First-principles data

Ta2VSe2S4 [C2/m] by r²SCAN+rVV10 → formation energy from the elements -1.11 eV/atom
Ag7 Cd4 K1 S16 Si4 [#1] by r²SCANh → formation energy from the elements -0.66 eV/atom
Ag16 B7 Ga9 Se32 [#82], no spin by HSE06 hybrid DFT → formation energy from the elements -0.39 eV/atom
P7 Ru12 Th2 [#174] by r2SCAN meta-GGA → formation energy from the elements -0.84 eV/atom
HfMn6Sn6 [P6/mmm] by r2SCAN meta-GGA → formation energy from the elements -0.09 eV/atom
C1 Ga2 Nb4 [#227] by r2SCAN meta-GGA → formation energy from the elements -0.49 eV/atom
Pd13 Te2 [#2] by r2SCAN meta-GGA → formation energy from the elements -0.15 eV/atom
Ba3 Br8 K2 [#5], no spin by r2SCAN meta-GGA → formation energy from the elements -2.33 eV/atom
As4 Cd1 In4 Se1 [#31] by r2SCAN meta-GGA → formation energy from the elements -0.46 eV/atom
Bi7SnRu16O48 [Cm] by r2SCAN meta-GGA → formation energy from the elements -1.17 eV/atom
ordered Cd₀.₂₅Zn₀.₇₅O [#31] by r2SCAN meta-GGA → formation energy from the elements -1.52 eV/atom
As1 F40 Sb7 [#2] by rev-vdW-DF2 → formation energy from the elements -2.20 eV/atom